{"compound": "ordered Mo0.25W0.75O3", "space_group": "Im-3m", "method": "PBEsol", "remark": "doubtful: the gap is so narrow that the bands may be inverted", "hole mass (harmonic mean over directions) [m_e]": 1.779}
{"compound": "chalcopyrite CuInSe2", "space_group": "I-42d", "method": "PBE", "lattice constant a [Å]": 5.869, "lattice constant c [Å]": 11.81, "density [g/cm³]": 5.492, "mean distance to the nearest neighbour [Å]": 2.498, "mean distance from Cu to its 4 nearest neighbours [Å]": 2.444, "measured": "a = 5.77, c = 11.54 Å (chalcopyrite), density 5.65 g/cm³ (298 K)"}
{"compound": "CoNiTe2", "space_group": "P-3m1", "system": "Sb substituting for Te, 5.56% Sb", "method": "PBE", "remark": "doubtful", "mean distance from the doped site to its 6 nearest neighbours [Å]": 2.635}
{"compound": "ZrTiN2Cl2", "space_group": "Pmm2", "system": "sheet, 1 layer", "method": "GLLB-SC", "computed smallest direct gap [eV]": 2.210}
{"compound": "2H-AgCoO2", "space_group": "P63/mmc", "system": "Mg substituting for Co, 1 in 8", "method": "PBEsol", "computed widest gap near the Fermi level [eV]": 0.236, "computed gap between filled and empty levels [eV]": 0.000}
{"compound": "CuAg5GaSn", "space_group": "Amm2", "method": "r²SCAN", "computed band gap [eV]": 0.0}
{"compound": "TiMoTe4 (titanium molybdenum telluride)", "space_group": "P-6m2", "system": "with +1.5% equibiaxial strain applied parallel to (0001)", "method": "LDA", "density of states within about 0.4 eV of the Fermi level [states/eV per atom]": 0.382}
{"compound": "W-Ag compound W2Ag", "space_group": "Fmmm", "system": "(001) surface, film thickness 6.9 Å", "method": "r²SCAN+rVV10", "computed band gap [eV]": 0.0}
{"compound": "Ti-Nb-Ru compound TiNbRu2", "space_group": "Fm-3m", "system": "neutral vacant Ti site, supercell size: 32 atoms", "method": "PBE", "density of states within about 0.4 eV of the Fermi level [states/eV per atom]": 0.607}
{"compound": "CdPbSeTe", "space_group": "P3m1", "system": "(11-20) surface, 9.2 Å film", "method": "PBEsol", "ionization energy [eV]": 4.8}
{"compound": "Hf3ZrO8", "space_group": "Amm2", "system": "neutral O vacancy (site 5 of 6), 24-atom cell, from the pure elements", "method": "MACE-MPA-0 (machine-learned potential)", "formation energy [eV]": 5.9}
{"compound": "Na2La2Si3O10", "space_group": "I4/mmm", "system": "F substituting for O (site 2 of 4), 5% F", "method": "r²SCAN", "remark": "doubtful", "net spin moment of the cell [μB]": 0.250, "largest spin moment on one atom [μB]": 0.020}